{"compound": "Sn2ZnO3", "space_group": "P21/m", "method": "PBE+D3", "remark": "doubtful: it includes the strain energy of another functional's geometry", "formation energy [eV per atom]": -1.14}
{"compound": "MoSTe", "space_group": "R3m", "system": "sheet, 1 layer", "method": "LDA", "remark": "doubtful: it includes the strain energy of another functional's geometry", "formation energy [eV per atom]": -0.51}